When InCuCaBa (R3m, rhombohedral) is calculated with GGA-PBEsol, the mean ρ0 × λ over crystal directions is 25.78 10⁻¹⁶ Ω m², the resistivity–mean free path product in the basal plane is 22.77 10⁻¹⁶ Ω m², the ρλ along the c-axis is 35.07 10⁻¹⁶ Ω m², the Hill-averaged Poisson ratio is 0.276, the longitudinal sound velocity vl (polycrystalline) is 2.742 km s⁻¹ and the vt (polycrystal) is 1.524 km s⁻¹.
When ZnTi2Ge (I4/mmm, tetragonal) is calculated with GGA-PBEsol, the mean ρ0 × λ over crystal directions is 10.85 10⁻¹⁶ Ω m², the resistivity–mean free path product in the basal plane is 9.606 10⁻¹⁶ Ω m², the ρλ along the c-axis is 14.62 10⁻¹⁶ Ω m², the Hill-averaged Poisson ratio is 0.274, the longitudinal sound velocity vl (polycrystalline) is 5.893 km s⁻¹ and the vt (polycrystal) is 3.290 km s⁻¹.
We ran GGA-PBEsol on SrMgPd2 (R-3m) and found that its mean ρ0 × λ over crystal directions is 13.64 10⁻¹⁶ Ω m², its resistivity–mean free path product in the basal plane is 11.10 10⁻¹⁶ Ω m², its ρλ along the c-axis is 25.14 10⁻¹⁶ Ω m², its Hill-averaged Poisson ratio is 0.264, its longitudinal sound velocity vl (polycrystalline) is 3.691 km s⁻¹ and its vt (polycrystal) is 2.089 km s⁻¹.
We ran r²SCAN on In2NiSc3 (P4/mmm, tetragonal) and found that its mean ρ0 × λ over crystal directions is 14.87 10⁻¹⁶ Ω m², its resistivity–mean free path product in the basal plane is 13.85 10⁻¹⁶ Ω m² and its ρλ along the c-axis is 17.45 10⁻¹⁶ Ω m².
When Li2Ti (P6/mmm, hexagonal) is calculated with GGA-PBEsol, the mean ρ0 × λ over crystal directions is 9.652 10⁻¹⁶ Ω m², the resistivity–mean free path product in the basal plane is 14.67 10⁻¹⁶ Ω m², the ρλ along the c-axis is 5.732 10⁻¹⁶ Ω m², the Hill-averaged Poisson ratio is 0.284, the longitudinal sound velocity vl (polycrystalline) is 5.483 km s⁻¹ and the vt (polycrystal) is 3.009 km s⁻¹.
We ran GGA-PBEsol on TiPd2Sn (I4/mmm) and found that its mean ρ0 × λ over crystal directions is 19.68 10⁻¹⁶ Ω m², its resistivity–mean free path product in the basal plane is 19.86 10⁻¹⁶ Ω m², its ρλ along the c-axis is 19.36 10⁻¹⁶ Ω m², its Hill-averaged Poisson ratio is 0.424, its longitudinal sound velocity vl (polycrystalline) is 4.549 km s⁻¹ and its vt (polycrystal) is 1.651 km s⁻¹.
When GaIn2Zr (I4/mmm, tetragonal) is calculated with GGA-PBEsol, the mean ρ0 × λ over crystal directions is 17.38 10⁻¹⁶ Ω m², the resistivity–mean free path product in the basal plane is 16.73 10⁻¹⁶ Ω m², the ρλ along the c-axis is 18.84 10⁻¹⁶ Ω m², the Hill-averaged Poisson ratio is 0.228, the longitudinal sound velocity vl (polycrystalline) is 4.731 km s⁻¹ and the vt (polycrystal) is 2.809 km s⁻¹.
We ran GGA-PBEsol on SnCuTi2 (P4/mmm, tetragonal) and found that its mean ρ0 × λ over crystal directions is 9.129 10⁻¹⁶ Ω m², its resistivity–mean free path product in the basal plane is 7.964 10⁻¹⁶ Ω m², its ρλ along the c-axis is 12.90 10⁻¹⁶ Ω m², its Hill-averaged Poisson ratio is 0.315, its longitudinal sound velocity vl (polycrystalline) is 5.309 km s⁻¹ and its vt (polycrystal) is 2.760 km s⁻¹.
We ran GGA-PBEsol on Cd2AgZr (P4/mmm, tetragonal) and found that its mean ρ0 × λ over crystal directions is 9.480 10⁻¹⁶ Ω m², its resistivity–mean free path product in the basal plane is 8.102 10⁻¹⁶ Ω m², its ρλ along the c-axis is 14.37 10⁻¹⁶ Ω m² and its Hill-averaged Poisson ratio is 0.356.
When ScMgSe2 (P4/mmm, tetragonal) is calculated with GGA-PBEsol, the mean ρ0 × λ over crystal directions is 15.01 10⁻¹⁶ Ω m², the resistivity–mean free path product in the basal plane is 14.35 10⁻¹⁶ Ω m², the ρλ along the c-axis is 16.55 10⁻¹⁶ Ω m², the Hill-averaged Poisson ratio is 0.267, the longitudinal sound velocity vl (polycrystalline) is 5.221 km s⁻¹ and the vt (polycrystal) is 2.942 km s⁻¹.
When InHf2S (R3m, rhombohedral) is calculated with GGA-PBEsol, the mean ρ0 × λ over crystal directions is 16.15 10⁻¹⁶ Ω m², the resistivity–mean free path product in the basal plane is 12.46 10⁻¹⁶ Ω m², the ρλ along the c-axis is 39.74 10⁻¹⁶ Ω m², the Hill-averaged Poisson ratio is 0.317, the longitudinal sound velocity vl (polycrystalline) is 4.181 km s⁻¹ and the vt (polycrystal) is 2.163 km s⁻¹.
We ran GGA-PBEsol on Al2AuTi (P4/mmm, tetragonal) and found that its mean ρ0 × λ over crystal directions is 12.36 10⁻¹⁶ Ω m², its resistivity–mean free path product in the basal plane is 13.61 10⁻¹⁶ Ω m², its ρλ along the c-axis is 10.44 10⁻¹⁶ Ω m², its Hill-averaged Poisson ratio is 0.274, its longitudinal sound velocity vl (polycrystalline) is 5.403 km s⁻¹ and its vt (polycrystal) is 3.016 km s⁻¹.
When TaRhIr2 (P4/mmm) is calculated with GGA-PBEsol, the mean ρ0 × λ over crystal directions is 11.74 10⁻¹⁶ Ω m², the resistivity–mean free path product in the basal plane is 11.17 10⁻¹⁶ Ω m², the ρλ along the c-axis is 13.07 10⁻¹⁶ Ω m², the Hill-averaged Poisson ratio is 0.243, the longitudinal sound velocity vl (polycrystalline) is 5.656 km s⁻¹ and the vt (polycrystal) is 3.294 km s⁻¹.
We ran GGA-PBEsol on Sc2MgO (R-3m, rhombohedral) and found that its mean ρ0 × λ over crystal directions is 19.04 10⁻¹⁶ Ω m², its resistivity–mean free path product in the basal plane is 16.72 10⁻¹⁶ Ω m², its ρλ along the c-axis is 26.39 10⁻¹⁶ Ω m², its Hill-averaged Poisson ratio is 0.276, its longitudinal sound velocity vl (polycrystalline) is 6.532 km s⁻¹ and its vt (polycrystal) is 3.631 km s⁻¹.
We ran GGA-PBEsol on Zn2AgCa (R-3m, rhombohedral) and found that its mean ρ0 × λ over crystal directions is 11.15 10⁻¹⁶ Ω m², its resistivity–mean free path product in the basal plane is 9.682 10⁻¹⁶ Ω m², its ρλ along the c-axis is 15.99 10⁻¹⁶ Ω m², its Hill-averaged Poisson ratio is 0.305, its longitudinal sound velocity vl (polycrystalline) is 3.639 km s⁻¹ and its vt (polycrystal) is 1.928 km s⁻¹.
When Cu2MgAu (P4/mmm, tetragonal) is calculated with GGA-PBEsol, the mean ρ0 × λ over crystal directions is 7.899 10⁻¹⁶ Ω m², the resistivity–mean free path product in the basal plane is 8.149 10⁻¹⁶ Ω m², the ρλ along the c-axis is 7.442 10⁻¹⁶ Ω m², the Hill-averaged Poisson ratio is 0.338, the longitudinal sound velocity vl (polycrystalline) is 4.230 km s⁻¹ and the vt (polycrystal) is 2.094 km s⁻¹.